Simulation summary

crystal, symmetry, theory, result
PtBaC2, "P4/mmm, no. 123", DFT-r2SCAN, V/N 22.6 Å³ per atom
Cr3B2, "P4/mbm, no. 127", DFT-PBE, modulus of rigidity 202 GPa; Young modulus 496 GPa
LiMg2InTe4, Pmn21, DD-r²SCANH with spin-orbit coupling, computed Eg 2.85 eV
GaCdY, "P63mc, no. 186", DFT-r2SCAN, computed Eg 0.00 eV
Co9P4, "Pm-3m, no. 221", DFT-r2SCAN, mass per unit volume 7.69 g/cm^3; cohesive energy Ec 4.61 eV per atom; electronic DOS g(EF) 0.406 per eV per atom
NbMnLiO4, "Imma, no. 74", r²SCAN+U, total magnetic moment per atom 0.00 μ_B/atom
PbCdSe2, Pnma, r²SCAN+rVV10, mass per unit volume 6.85 g/cm^3; cohesive energy Ec 3.10 eV per atom
OsBiS, "P21/c, no. 14", r²SCAN+rVV10, modulus of rigidity 92 GPa; Young modulus 229 GPa
ZnHgGeSe4, "I-4, no. 82", r²SCAN with spin-orbit coupling, "proportion of conduction band edge spin polarization along one axis, r2SCAN meta-GGA 50 %; r²SCAN-calculated overall uniaxial share of spin polarisation at the conduction band edge 50 %; r2SCAN VBM valley splitting 0.000 meV"
Bi4Cu2Mn3Sr, "P-3m1, no. 164", DFT-r2SCAN, enthalpy of formation -0.18 eV per atom
VScF6, "R-3, no. 148", r²SCAN+U, modulus of rigidity 29.6 GPa; Young modulus 55 GPa
Ca5Sb4, "Cmce, no. 64", DFT-HSE06, computed Eg (direct) 0.76 eV